Calculated properties

HISS run on zircon-type hafnium silicate, substitutional yttrium on the hafnium site (Y_Hf), net spin 1 μB at charge 0 and 0 μB at charge -1 (remark: the carrier changes its orbital on the way; from an extrapolated curve; such barriers missed their lab check, and real ones can be far lower) finished: classical barrier for hole capture at charge state -1 (configuration-coordinate diagram) = 0.11 eV, Marcus barrier for hole capture in charge state -1 = 0.13 eV
harmonic transition-state theory on RPBE//rev-vdW-DF2 run on reaction Ni(tmeda)(C2H4)Cl* → Ni(tmeda)Cl* + C2H4* on Al-terminated NiAl(100), tmeda: tetramethylethylenediamine (remark: an earlier saddle may be higher; further bonds break past the saddle) finished: log10 of the backward rate constant in site⁻¹ s⁻¹ at 300 °C and unit coverages = -3.4
harmonic transition-state theory on rev-vdW-DF2 run on reaction Ru(C2H5)Cp(CO)2* → Ru(C2H5)Cp(CO)* + CO* on Ru(10-15) precovered with 8.9 O per nm², 1.69 nm² cell (remark: this method missed its lab check on clean surfaces' barriers; the layer rearranges into a higher form than its reference, and a lower one may exist; the layer has a lower arrangement that the search missed; the barrier may be too high, as the path starts above the reactants' lowest state; the search may have missed a lower arrangement of the layer; may be too fast, as any rise to the separated fragments isn't counted) finished: log10 k_fwd (s⁻¹) at 200 °C = 5.0, log10 k_fwd (s⁻¹) at 300 °C = 6.4, log10 k_fwd (s⁻¹) at 400 °C = 7.3
HSE06 hybrid DFT run on MgO (Fm-3m), B on Mg's site next to Ti on Mg's site, charge +1, spin 1, about C1 symmetry, nucleus: B with 3 O at 1.39 to 1.40 Å and 3 Mg at 2.40 to 2.46 Å, part of the defect, 3.13 Å from the atom with the most spin finished: C_Q(¹¹B) = 3.50 MHz, nuclear quadrupole coupling asymmetry η = 0.04, N↑ − N↓ in the atom's Voronoi cell = 0.012 electrons, s-orbital spin population in the atom's PAW sphere = 0.003 electrons, p-orbital spin population in the atom's PAW sphere = 0.007 electrons
LC-ωPBE-D3(BJ)/SMD//B3LYP-D4 with no outer waters and a literature proton hydration energy run on reduction of neutral [VOF3(HF)(H2O)] to the monoanion [VF4(OH)(H2O)]⁻ in water (remark: the same calculation in ωB97M-V/SMD missed its lab check; the method's mean absolute error on like measurements is 0.44 V) finished: standard redox potential (vs. SHE) = 1.21 V
HSE06//r²SCAN+rVV10 run on amorphous HfO2 with 6.7 OH per nm², after adsorbing 1.7 HCl per nm², removal of one surface atom as H2O(g), 1.20 nm² cell (remark: not checked against measurements; a rebuilt layer, which a real surface needn't reach; an upper bound; one patch of a glass that a learned potential made) finished: lowest-energy removal cost among the sites examined, any ligands taken off the surface = 1.48 eV
r²SCAN on r²SCAN+rVV10 geometries run on α-cristobalite SiO2(101) with 4.9 single silanols per nm², C atom (in a molecule with no bond to the surface; bonded to 3 H and N; one of 2 alike) of intact adsorbed Me2NNH2, coverage 0.61 per nm² finished: Bader atomic charge q(C) in the electronic ground state = 0.31 e, C Bader charge (core-hole state, incl. hole charge) = -0.76 e, change in adsorbate Bader electron population from the ground state to the core-hole state (overestimates electron transfer) = 0.06, range of initial-state C 1s core-level shifts among like atoms (max − min) = 0.10 eV
HSE06 hybrid DFT run on diamond cubic silicon (No. 227), chlorine interstitial (Cl_i), charge 0, spin 1/2, about C2 symmetry (remark: the cell is far too small for this state; sensitive to the k-mesh) finished: total chlorine spin population = 0.01 electrons, total silicon spin population = 0.99 electrons
HSE06 on r²SCAN geometries run on a-In2O3, O atom (bonded to 3 In at 2.08 to 2.17 Å), defect-free, quenched sample 7 (remark: such values missed their lab check; a learned potential made the glass) finished: C_Q(¹⁷O) = 5.84 MHz
optB88-vdW//rev-vdW-DF2 run on the reaction MoF* → Mo* + F* on Si-terminated Mo3Si(110) precovered with 14.8 Si per nm², 1.35 nm² cell (remark: the same calculation in rev-vdW-DF2 missed its lab check on clean surfaces' barriers; the surface itself rearranges; the layer has a lower arrangement that the search missed; the barrier may be too high, as the path starts above the reactants' lowest state; the saddle has no imaginary mode on a rigid slab; a lower path, on which other bonds change too, may exist) finished: intrinsic activation energy of the surface step, from the adsorbed reactant = 0.78 eV
r2SCAN meta-GGA run on amorphous In-Ga mixed oxide with a molar In-to-Ga ratio of 1:1, Ga atom (neighbours O at 1.86, 1.87 and 1.90 Å; H at 1.61 Å; nearest metal Ga at 3.18 Å; 1.61 Å from the defect) at an O vacancy holding one H (charge +1; as H on metal; the missing O was bonded to 3 In and 1 Ga; nearest metals Ga at 1.9 Å, In at 2.3 Å, In at 2.6 Å, In at 2.7 Å and Ga at 3.6 Å) (remark: such values missed their lab check; a learned potential made the glass) finished: ⁷¹Ga quadrupolar coupling constant C_Q = 13.5 MHz, asymmetry parameter of the nuclear quadrupole interaction = 0.50
ωB97X-D3(BJ) run on transition state of the gas-phase ligand exchange Co(tmeda)Cl2 + SiH(CH3)3 → CoH(tmeda)Cl + SiCl(CH3)3, quartet path; tmeda: tetramethylethylenediamine finished: abs(ν_imag) = 76 cm-1, r(Co–Si) for the extra bond linking the two reactants = 2.92 angstrom, Mayer bond order (MBO) of the additional Co–Si bond linking the reactants = 0.19, Hirshfeld fragment charge (first reactant) = 0.10 e, summed atomic spin populations Σρ_spin of the reactant 1 fragment = 2.90
RPBE run on single W adatom at a type-A step edge (square microfacet) of Os(0001) finished: energy at the lower step edge relative to the terrace = -1.421 eV
r2SCAN meta-GGA run on 4H-silicon carbide (No. 186), antisite silicon on the carbon sublattice neighboring a carbon vacancy defect (Si_C–Vac_C), in its lowest form at each charge (remark: not checked against measurements) finished: defect relaxation volume for q = 0 = 13.0 Å³, slope of the defect formation energy versus biaxial strain in the (001) plane (tensile positive) for charge state 0 = -370 meV/%, lowest slope of formation energy vs. tensile strain among defect orientations, uniaxial stress along [100], charge 0 = -214 meV/%, rate of change of the formation energy with uniaxial-stress tensile strain along [100], q = 0, highest value over orientations = -17 meV/%
r²SCAN+rVV10 on r²SCAN geometries run on interstitial W atom in organosilicate glass (SiCOH) with a single methyl group per Si, charge 0, mean over cells (remark: not checked against measurements; the glass is a bond-switching model; a saddle is unconfirmed; a lower path may be missing; an electronic state is unsure) finished: effective migration barrier over 10 Å, measured from the lowest site = 4.46 eV
HSE06 hybrid DFT run on HfZrO4 (Pc), Ga on Hf's site next to La on Hf's site, polar orthorhombic phase, Hf and Zr in alternate (001) planes, charge -1, spin 1/2, about C1 symmetry, nucleus: Zr with 7 O at 2.05 to 2.24 Å, 2.24 Å from the atom with the most spin (remark: this charge is never the stable one; the isotropic part is numerically unsure by about 3 MHz; the isotropic part lacks core polarization) finished: zirconium-91 principal hyperfine coupling (smallest in magnitude) = 13.0 MHz, zirconium-91 principal hyperfine coupling (intermediate in magnitude) = 13.7 MHz, ⁹¹Zr principal hyperfine coupling constant of largest magnitude = 15.0 MHz
LAK on r²SCAN geometries run on amorphous Ga-Zn mixed oxide with a molar Ga-to-Zn ratio of 1:1, O atom (bonded to 1 Ga and 2 Zn; 2.83 Å from the defect) at an O vacancy (charge 0; the missing O was bonded to 1 Ga and 3 Zn; nearest metals Zn at 1.6 Å, Zn at 1.6 Å, Zn at 1.9 Å, Ga at 2.2 Å and Ga at 3.2 Å) (remark: such values missed their lab check; a learned potential made the glass) finished: C_Q(¹⁷O) = 3.64 MHz
r²SCAN+rVV10 run on hydroxylated (0001) surface of α-Al2O3 at a bridging OH coverage of 15.3 nm⁻², band of the umbrella of CH3 bonded to C (one mode per cell) at the reacting site after the step O-H* + Si(nPr)Cl3 → O-Si(nPr)Cl2* + HCl, 1.4 nm² cell (remark: such values missed their lab check in r2SCAN+rVV10; the product may have lower forms) finished: harmonic vibrational frequency = 1392 cm-1
r2SCAN meta-GGA run on S diffusion along the Σ3(112)[1-10] symmetric tilt GB in bcc Mo (remark: this method missed its lab check) finished: segregation energy relative to the most stable site in bulk Mo (negative = favourable) = -0.66 eV
r²SCAN+rVV10 run on a 2-atom Mg cluster on Al(111), lowest form found, unreacted with the surface (remark: this method missed its lab check) finished: E_b/n relative to isolated adatoms (positive = attractive) = 0.14 eV, adatom detachment energy (one atom, final state an isolated adatom) = 0.27 eV, energy per atom relative to the bulk metal = 0.45 eV, per-atom atomization energy of the supported cluster, to free atoms and the bare surface = 1.37 eV
HSE06 hybrid DFT run on diamond-cubic Ge (Fd-3m), Nb on Ge's site, neutral, 1 unpaired electron, Nb relaxed off the site, like an interstitial beside a vacancy (remark: rough, as its electronic state depends on the k-points) finished: on-site IFC of Nb (softest axis) = 11.3 eV/Å², intermediate principal value of the onsite force-constant tensor Φ_ii of the niobium atom = 12.1 eV/Å², maximum principal value of the onsite force-constant tensor Φ_ii of the niobium atom = 16.6 eV/Å²
r2SCAN meta-GGA run on TiC (titanium carbide) (No. 225), hafnium diffusion via vacancies, on Ti's site, paired with a vacancy of Ti finished: net Bader charge of the Hf atom in the transition state = 1.75 e, transition-state hafnium magnetic moment = 0 Bohr magnetons, relaxation volume at the saddle point = 11.8 Å³, d_min(Hf-C) at the TS = 2.00 angstrom
r²SCAN ΔSCF on HSE06 geometries run on Hf0.5Zr0.5O2/SiO2/Si(001), Hf atom (bonded to 6 O at 2.02 to 2.23 Å; 5.7 Å from the defect's centre; 4.8 Å into the amorphous Hf0.5Zr0.5O2 from the SiO2/Hf0.5Zr0.5O2 interface nearest the channel's upper face) at interstitial H (charge +1; 1.4 Å into the amorphous Hf0.5Zr0.5O2 from the SiO2/Hf0.5Zr0.5O2 interface nearest the channel's lower face) in a stack (remark: atoms' shifts narrowly missed their lab check; one small model of the interface; without the defect, a final state kept from drawing electrons into an empty level; a final state kept from drawing electrons into an empty level; the frozen core made Hf's shifts 21% too large in test molecules) finished: ΔBE (Hf 4f, same atom, with defect minus without) = -0.06 eV
PBE0-D3(BJ) on r²SCAN+rVV10 geometries run on As2Se3 (amorphous), one N2 molecule, at one cell's lowest site, centred 2.84 Å from the nearest atom of the undisturbed glass, closest contact N to Se 3.15 Å (remark: not checked against measurements; a learned potential made the glass) finished: E_sol (vs. free gas, < 0 if bound) = -0.10 eV
ωB97M-V/C-PCM//B3LYP-D4 run on Si–N bond cleavage in the silicon nitride cluster model Si(NH2)(OH)2-N(SiH3)2 by HF with HCl in aqueous solution, 3 further explicit waters, etchant at 1 mol/L, its parts already together, associative path (remark: this method missed its lab check) finished: G_rel of the reactant complex (RC) at 25 °C, with the infinitely separated reactants set to zero = -34.9 kJ mol⁻¹, free energy of the Si–F bond-forming transition state TS1 relative to the isolated reactants at 25 °C = -7.1 kJ mol⁻¹, G_rel of the 1st intermediate (adduct, T = 25 °C, referenced to separated reactants) = -39.8 kJ mol⁻¹, free energy of the hydrogen-transfer transition state TS2 with respect to the isolated reactants at 25 °C = -14.5 kJ mol⁻¹, relative free energy at 25 °C of the adduct formed as the second intermediate, with the sum of the isolated reactants set to zero = -64.0 kJ mol⁻¹, ΔG‡ for Si-N bond cleavage via TS3 measured from the separated reactants at 25 °C = -54.2 kJ mol⁻¹
r2SCAN meta-GGA run on amorphous In-Ga oxide (In:Ga = 1:2), O atom (bonded to 1 In and 2 Ga; 2.48 Å from the defect) at interstitial H (charge -1; as H on metal; nearest metals Ga at 1.6 Å, Ga at 1.8 Å, Ga at 2.9 Å, Ga at 3.1 Å and In at 3.2 Å) (remark: such values missed their lab check; a learned potential made the glass; usually not the lowest form at this charge; includes a lasting rearrangement of the glass) finished: C_Q(¹⁷O) = 5.00 MHz, asymmetry parameter of the nuclear quadrupole interaction = 0.26
LAK on r²SCAN geometries run on InAs (F-43m) with Mn on 3.12% of the In sites (5.6×10²⁰ cm⁻³), periodic array of neutral dopants, at the undoped r2SCAN+rVV10 lattice, no spin-orbit coupling (remark: not checked against measurements) finished: root-mean-square matrix element for hole scattering by dopants, multiplied by the cell volume, at wavevector transfer 0.52 Å⁻¹ and 0.24 eV from the band edge = 97 eV Å³
r²SCAN ΔSCF on r²SCAN+rVV10 geometries run on bare Co(0001), Si atom (bonded to 3 H and N, and to 3 Co of the surface; one of 2 alike) of intact adsorbed trisilylamine, coverage 1.19 per nm² (remark: not checked against measurements; at best metastable, as a reacted form is lower) finished: vacuum-referenced Si 2p3/2 BE shift (adsorbate-free substrate's work function added) from the gas-phase SiH3(NSi2H6) value for Si with bonds to 3 H and N = -1.68 eV, initial-state part of the Si 2p3/2 shift (relative to Si bonded to 3 H and N in gaseous SiH3(NSi2H6), after adding the adsorbate-free surface's work function) = 1.35 eV, final-state (screening) part of the Si 2p3/2 shift (relative to Si bonded to 3 H and N in gaseous SiH3(NSi2H6), after adding the adsorbate-free surface's work function) = -3.03 eV
r2SCAN meta-GGA run on missing oxygen atom near the interface of o-Hf0.5Zr0.5O2(100) on a-Al2O3, 2.3 Å into the amorphous Al2O3 from interface 1, at a site bonded to 3 Al (remark: one site in one model; a metastable level in HSE06; a lower structure may be missing; the same calculation in HSE06 missed its lab check) finished: E_t − E_V (+2/+1, o-Hf0.5Zr0.5O2) = 3.68 eV
r²SCAN+rVV10 run on originally adsorbate-free (111) facet of bixbyite Y2O3 after an uptake of 6.2 HBr per nm², 1.94 nm² cell (remark: a rebuilt layer, which a real surface needn't reach) finished: VBM of the upper half of the slab vs. vacuum = -7.13 eV, LUMO energy of the top half of the slab with respect to the vacuum level = -2.71 eV
CCSD(T)//ωB97X-D3(BJ) run on ligand-exchange pathway from TaH3(CH3O)2 + BH3 to TaH4(CH3O) + BH2OCH3 in the gas phase (remark: not checked against measurements) finished: enthalpy change from reactants to products at 298 K = 64.0 kJ mol⁻¹
rev-vdW-DF2 run on MoS2 multilayer of 6 layers stacked AbA CaC AbA BcB CaC AbA, sites lettered from the bottom, anions in capitals (remark: not checked against measurements) finished: average electrostatic potential at the atoms of layer 2 relative to those of layer 1 (layers numbered from the bottom) = 70.4 mV, average electrostatic potential at the atoms of layer 3 relative to those of layer 2 (layers numbered from the bottom) = -62.1 mV, average electrostatic potential at the atoms of layer 4 relative to those of layer 3 (layers numbered from the bottom) = -63.4 mV, average electrostatic potential at the atoms of layer 5 relative to those of layer 4 (layers numbered from the bottom) = -63.4 mV, average electrostatic potential at the atoms of layer 6 relative to those of layer 5 (layers numbered from the bottom) = -71.6 mV